HSE06 predicts that an As interstitial defect in MgSe$_{8}$Zn$_{7}$ (space group F-43m) (ordered alloy) (remark: the guest may have taken a host atom's site) has a nearest-neighbour As–Se distance, charge state +3 of 2.40 Å.
HSE06 gives As incorporated on the Zn sublattice in MgSe$_{4}$Zn$_{3}$ (space group P-43m) (ordered alloy) a nearest-neighbour As–Se distance, charge state +2 of 2.49 Å, an off-center displacement of As (charge state +2) of 0.00 Å, a nearest-neighbour As–Se distance, charge state +1 of 2.56 Å, an off-center displacement of As (charge state +1) of 0.01 Å, a nearest-neighbour As–Se distance, charge state 0 of 2.54 Å and an off-center displacement of As (charge state 0) of 0.65 Å.